First-principles data

Rb2ZnSiS4 [C2] by HSE → calculated min. direct gap 4.51 eV
HfTiO4 [P2/c] by HSE → calculated min. direct gap 4.98 eV
Cs2SnTeS2 [C2/m] by HSE → calculated min. direct gap 2.84 eV
CsLa2Br5 [I4/mcm] by HSE06+D3 → calculated min. direct gap 0.78 eV, ρ 5.33 g/cc, formation energy ΔE_cp relative to the most competing phases 45 meV per atom
C3H2S3 [P1] by HSE → calculated min. direct gap 2.46 eV
BiFeO3 [Pna2_1] by r²SCAN → calculated min. direct gap 1.84 eV
TbNbO4 [C2/c] by GGA-PBE (remark: 4f levels left out) → calculated min. direct gap 3.80 eV
Cu2ZnB2S5 [P1] by HSE → calculated min. direct gap 3.14 eV, ρ 4.07 g/cc, formation energy ΔE_cp relative to the most competing phases 40 meV per atom